Computed values

formula, space group, functional, result
K3PaSe4, Cmmm, r2SCAN+rVV10, VBM-referenced center of mass of the occupied Se 4p partial DOS -1.43 eV
Ba2SnSe2S2, P2_1/m, r2SCAN+rVV10, VBM-referenced center of mass of the occupied Se 4p partial DOS -1.52 eV; sulfur 3p occupation number per atom 5.0; VBM-referenced center of mass of the occupied S 3p partial DOS -1.94 eV
GdAg3Br6, C2, r2SCAN+rVV10, VBM-referenced center of mass of the occupied Br 4p partial DOS -2.68 eV
SnI3Cl, P2_1, r2SCAN+rVV10, VBM-referenced center of mass of the occupied Cl 3p partial DOS -2.53 eV
AgInGeS4, I-4, r²SCAN, VBM-referenced center of mass of the occupied Ge 4s partial DOS -9.95 eV; germanium 4p occupation number per atom 2.2; sulfur 3p occupation number per atom 4.6; VBM-referenced center of mass of the occupied S 3p partial DOS -2.54 eV
Mg2Ga2Te5, P-3m1, r2SCAN+rVV10, VBM-referenced center of mass of the occupied Te 5p partial DOS -2.45 eV
K2BaThS4, P2/m, r2SCAN+rVV10, VBM-referenced center of mass of the occupied Th 5f partial DOS -0.81 eV; sulfur 3p occupation number per atom 5.0; VBM-referenced center of mass of the occupied S 3p partial DOS -1.13 eV
AmBrCl, Pnma, r2SCAN+rVV10, VBM-referenced center of mass of the occupied Cl 3p partial DOS -5.50 eV
BaAc2BeS5, I4/mcm, r²SCAN, VBM-referenced center of mass of the occupied S 3p partial DOS -1.73 eV
Cu8GeSe6, Cc, r²SCAN, VBM-referenced center of mass of the occupied Se 4p partial DOS -3.82 eV
RbBeUS4, P2_1/m, r²SCAN, VBM-referenced center of mass of the occupied S 3p partial DOS -2.38 eV
Tl3Cu3V2S8, C2, r²SCAN, VBM-referenced center of mass of the occupied V 3d partial DOS -2.89 eV; sulfur 3p occupation number per atom 4.6; VBM-referenced center of mass of the occupied S 3p partial DOS -3.04 eV
BaTb2Te4, Pnma, r2SCAN+rVV10, VBM-referenced center of mass of the occupied Te 5p partial DOS -1.99 eV
KPbBiSe3, P2_1/m, r2SCAN+rVV10, VBM-referenced center of mass of the occupied Bi 6s partial DOS -10.02 eV; bismuth 6p occupation number per atom 2.3; selenium 4p occupation number per atom 4.7; VBM-referenced center of mass of the occupied Se 4p partial DOS -1.80 eV
KSnVSe4, Pm, r2SCAN+rVV10, VBM-referenced center of mass of the occupied V 3d partial DOS -1.50 eV; selenium 4p occupation number per atom 4.7; VBM-referenced center of mass of the occupied Se 4p partial DOS -2.28 eV
RbTlIn2Br4, P2/m, r2SCAN+rVV10, VBM-referenced center of mass of the occupied In 5s partial DOS -2.64 eV; indium 5p occupation number per atom 0.8; bromine 4p occupation number per atom 5.5; VBM-referenced center of mass of the occupied Br 4p partial DOS -2.55 eV
Cs2CdTiS4, Fddd, r2SCAN+rVV10, VBM-referenced center of mass of the occupied S 3p partial DOS -1.57 eV
Sb2TeS2, C2/m, r2SCAN+rVV10, VBM-referenced center of mass of the occupied Te 5p partial DOS -2.36 eV; sulfur 3p occupation number per atom 4.5; VBM-referenced center of mass of the occupied S 3p partial DOS -2.82 eV
AgCu2PuCl8, P-1, r2SCAN+U+rVV10, VBM-referenced center of mass of the occupied Pu 5f partial DOS -1.68 eV; chlorine 3p occupation number per atom 5.4; VBM-referenced center of mass of the occupied Cl 3p partial DOS -2.82 eV
K2LiLuAs2, Ibam, r2SCAN+rVV10, VBM-referenced center of mass of the occupied As 4s partial DOS -9.45 eV; arsenic 4p occupation number per atom 4.4; VBM-referenced center of mass of the occupied As 4p partial DOS -1.31 eV
CsKEu2Sb2, P4mm, r2SCAN+rVV10, VBM-referenced center of mass of the occupied Eu 4f partial DOS -0.09 eV; antimony 5s occupation number per atom 1.6; VBM-referenced center of mass of the occupied Sb 5s partial DOS -8.59 eV; antimony 5p occupation number per atom 4.2; VBM-referenced center of mass of the occupied Sb 5p partial DOS -1.74 eV
TlNb3VCl11, Pnma, r2SCAN+U, VBM-referenced center of mass of the occupied V 3d partial DOS -1.56 eV; chlorine 3p occupation number per atom 5.3; VBM-referenced center of mass of the occupied Cl 3p partial DOS -4.67 eV
K2GaAs2, P2_1/c, r2SCAN+rVV10, VBM-referenced center of mass of the occupied As 4s partial DOS -10.10 eV; arsenic 4p occupation number per atom 4.0; VBM-referenced center of mass of the occupied As 4p partial DOS -1.98 eV
CuIn5S8, P-42m, r²SCAN, VBM-referenced center of mass of the occupied S 3p partial DOS -3.22 eV